First-principles data

AgAl3 (P-6m2), (11-20) surface, 7.2 Å film / DFT (PBEsol) / surface energy 1.1 J/m2
SnGe2 (P3m1), Al substituting for Ge (next to 4 Sn), 1 in 16 / DFT (PBE) / substitutional energy 0.4 eV
In<sub>2</sub>Al<sub>3</sub>P<sub>2</sub>As<sub>3</sub> (R3m) / PET-OMat-S (machine-learned potential) / Voigt–Reuss–Hill shear modulus 34.53 GPa / polycrystalline Young's modulus (Hill) 87.64 GPa / elastic stiffness constant C<sub>11</sub> 114.3 GPa / elastic stiffness constant C<sub>12</sub> 39.98 GPa / elastic stiffness constant C<sub>13</sub> 33.41 GPa / elastic stiffness constant C<sub>33</sub> 126.9 GPa
Si6C3SnGe2 (Cm) / MACE-MPA-0 (machine-learned potential) / average volume per atom 16 A^3/atom
AlBAs2 (R3m), (11-20) surface, 5.5 Å film / DFT (PBE) / surface energy 0.5 J/m2
GeSi<sub>7</sub> (R3), Si<sub>Ge</sub><sup>0</sup>, cell size N<sub>atoms</sub> = 32 / r2SCAN meta-GGA / mean density of states in a window of roughly ±0.4 eV centred on E<sub>F</sub> 0.091 states/eV per atom
BN (Fmm2), sheet, 2 layers / DFT-LDA / conduction-band effective mass 0.44 mₑ
InAl<sub>3</sub>AsSb<sub>3</sub> (R3m), Cd<sub>In</sub>, sublattice concentration 1/4 / HSE06 hybrid DFT (remark: doubtful) / net μ<sub>spin</sub> per cell 0.000 Bohr magnetons / highest spin magnetic moment among all atomic sites 0.000 Bohr magnetons
Zr<sub>2</sub>PbSiO<sub>8</sub> (I-4m2) / DFT (PBE) / conduction-band effective mass 0.74 mₑ
InGaP2 (P3m1), (11-20) surface, 6.0 Å film / r2SCAN meta-GGA / electron affinity χ 4.4 eV
Mg4InSb (R-3m), Ga substituting for Sb, 1 in 4 / DFT (PBEsol) / mean density of states in a window of roughly ±0.4 eV centred on E<sub>F</sub> 0.251 states/eV per atom
CaF2-type CoSi<sub>2</sub>, (1 1 1) facet, thickness t = 18.6 Å / DFT (PBEsol) (remark: doubtful: it includes the strain energy of another functional's geometry) / surface energy 1.7 J/m2
InGaSe2 (P3m1), sheet, 2 layers / HSE06 hybrid DFT (remark: doubtful) / valence band maximum below the vacuum level 6.1 eV
sinoite (Si<sub>2</sub>N<sub>2</sub>O), P<sub>O</sub>, sublattice concentration 1/6 / DFT (PBEsol) / a-axis length 9.156 Å / b-axis lattice constant 5.505 Å / unit-cell parameter c 4.857 Å / average of the 2 shortest interatomic distances from the doping site 2.189 Å / volumetric strain based on volume per atom 1.980 %
ZnIn<sub>2</sub>Te<sub>4</sub> (I-42m) / rSCAN (remark: doubtful: it includes the strain energy of another functional's geometry) / enthalpy of formation -0.5 eV atom⁻¹
MnFe<sub>3</sub> (R-3m) / DFT (PBEsol) (remark: doubtful) / a-axis length 2.416 Å / unit-cell parameter c 23.68 Å / D<sub>calc</sub> 9.259 g/cc / ⟨d<sub>NN</sub>⟩ 2.413 Å / closest atom–atom distance 2.412 Å
RuRhAgAl (F-43m), Fe substituting for Ru, 1 in 8 / DFT (PBE) / mean density of states in a window of roughly ±0.4 eV centred on E<sub>F</sub> 1.079 states/eV per atom / near-E<sub>F</sub> spin polarization -9.02 % / net μ<sub>spin</sub> per cell 4.019 Bohr magnetons / highest spin magnetic moment among all atomic sites 2.885 Bohr magnetons
Ca<sub>6</sub>Cu<sub>3</sub>Al<sub>19</sub>Sn<sub>2</sub> (P1), two solute atoms near each other / DFT (PBEsol) / minimum Sn–Sn separation 2.952 Å
Ag<sub>6</sub>InSn (P4/mmm), Al<sub>Sn</sub>, sublattice concentration 1/4 / DFT (PBEsol) (remark: doubtful: it includes the strain energy of another functional's geometry) / substitutional energy -0.2 eV
TiSe (Pnma), (0 0 1) facet, thickness t = 12.3 Å / DFT (PBE) (remark: doubtful: it includes the strain energy of another functional's geometry) / surface energy 1.3 J/m2
zinc-blende SiGe (F-43m) / DFT-LDA / average volume per atom 21 A^3/atom
Mn<sub>3</sub>Ir (P6<sub>3</sub>/mmc), (10-10) facet, thickness t = 8.9 Å / SevenNet-l3i5 (machine-learned potential) / surface energy 2.4 J/m2
TiMoPt2Ni2 (Cm), (010) surface, 6.8 Å film / DFT (PBEsol) / calculated VBM–CBM gap 0.0 eV
4H-CdI<sub>2</sub> (P6<sub>3</sub>mc), freestanding sheet, 2L / MACE-MPA-0+D3(BJ) (machine-learned potential) / cleavage energy E<sub>cl</sub> 0.2 J/m2
CuAl2SiN4 (P-6m2) / DFT (PBEsol) / mean density of states in a window of roughly ±0.4 eV centred on E<sub>F</sub> 0.175 states/eV per atom
Ca<sub>8</sub>Bi<sub>3</sub>SbO<sub>2</sub> (Amm2) / rSCAN / conduction-band effective mass 0.23 mₑ
SrCaPCl (P4/mmm), (1 1 0) facet, thickness t = 12.1 Å / PBEsol+D3(BJ) / valence band maximum below the vacuum level 3.4 eV
V<sub>2</sub>Al<sub>5</sub> (P4/mbm), (1 0 0) facet, thickness t = 4.5 Å / PET-MAD-S 1.6 (machine-learned potential) / surface energy 2.2 J/m2
Pt<sub>3</sub>NiS<sub>4</sub> (Pmmm) / SevenNet-0 (machine-learned potential) / enthalpy of formation -0.4 eV atom⁻¹
HfNbS<sub>4</sub> (P-3m1), vanadium-on-niobium substitution, sublattice concentration 1/4 / PBE+D3(BJ) / near-E<sub>F</sub> spin polarization 20.57 %
Sn<sub>3</sub>ZnO<sub>4</sub> (Amm2) / HSE06@PBE / calculated VBM–CBM gap 1.3 eV
CuPt-ordered Ga<sub>2</sub>PAs (R3m), Ga<sub>As</sub><sup>0</sup>, 28 atoms per supercell, pure elements as reference / PET-MAD-S 1.6 (machine-learned potential) / defect formation energy 2.2 eV